| Compound | Space group | Case | Functional | Remark | Result | experiment |
|---|---|---|---|---|---|---|
| Hf3ZrO8 | Amm2 | - | DFT (PBE) | doubtful | harmonic mean of the directional hole effective masses 1.206 m_0 | - |
| In$_{2}$BAlN$_{4}$ | I-4, #82 | (001) biaxial strain, ε = -2% | DFT (PBEsol) | doubtful | harmonic mean of the directional hole effective masses 1.188 m_0 | - |
| ScInN$_{2}$ | R-3m, #166 | - | DFT (PBE) | - | harmonic mean of the directional hole effective masses 0.418 m_0 | - |
| InGa$_{2}$Al$_{3}$N$_{6}$ | Cm, #8 | under +6.75% shear between [010] and [100] | DFT (PBE) | - | harmonic mean of the directional hole effective masses 0.628 m_0; E$_{strain}$ 14.81 meV atom⁻¹; shear stress τ 5.931 GPa | - |
| HfZr$_{3}$O$_{8}$ | I-42m, #121 | under an applied pressure of 3 GPa | DFT (r2SCAN) | doubtful | harmonic mean of the directional hole effective masses 1.564 m_0 | - |
| CsRbSiBrI5 | Imm2 | +0.8% biaxial strain in the (001) plane | DFT (r2SCAN) | doubtful | harmonic mean of the directional hole effective masses 0.915 m_0 | - |
| BaPbTi2O6 | P4mm | - | MS2 | doubtful | harmonic mean of the directional hole effective masses 0.854 m_0 | - |
| LaScO$_{3}$ | P-3m1, #164 | - | WC | - | harmonic mean of the directional hole effective masses 3.388 m_0 | - |
| Zn$_{2}$SnSiO$_{6}$ | R3, #146 | +3% (0001) biaxial strain, out-of-plane dimension fixed | DFT (PBE) | - | harmonic mean of the directional hole effective masses 3.335 m_0; E$_{strain}$ 21.57 meV atom⁻¹; average in-plane stress (tensile positive) 10.56 GPa | - |
| Ba$_{2}$AlTaO$_{6}$ | P4/mmm, #123 | (001) biaxial strain, ε = -2% | DFT (r2SCAN) | doubtful | harmonic mean of the directional hole effective masses 1.361 m_0 | - |
| Mg$_{3}$CdZn$_{2}$O$_{6}$ | P3m1, #156 | - | DFT (PBEsol) | - | harmonic mean of the directional hole effective masses 1.079 m_0 | - |
| LiAgCl$_{2}$ | Pmn2$_{1}$, #31 | - | DFT (r2SCAN) | - | harmonic mean of the directional hole effective masses 2.130 m_0; VRH shear modulus G 4.63 GPa; polycrystalline Young's modulus (Hill) 13.13 GPa; Poisson's ratio (Voigt–Reuss–Hill average) 0.417; longitudinal sound speed in the polycrystalline material 3.126 km s⁻¹ | - |
| Ba$_{2}$MgBr$_{6}$ | P-3m1, #164 | - | AM05 | - | harmonic mean of the directional hole effective masses 3.594 m_0 | - |
| WMo$_{3}$S$_{6}$Se$_{2}$ | Cm, #8 | (100) biaxial strain, ε = +4.5% | GLLB-SC | - | harmonic mean of the directional hole effective masses 0.684 m_0 | - |
| PbSi4C7 | P-6 | -0.75% uniaxial strain along [1-100] | PBE+D3(BJ) | doubtful: the gap is so narrow that the bands may be inverted | harmonic mean of the directional hole effective masses 0.107 m_0 | - |
| ZnO | F-43m | +3.6% shear strain between [001] and [110] | DFT-LDA | - | harmonic mean of the directional hole effective masses 0.389 m_0; E$_{strain}$ 3.017 meV atom⁻¹; shear stress τ 2.326 GPa | unstrained ZnO (wurtzite, P63mc): hole mass 0.59 m_e |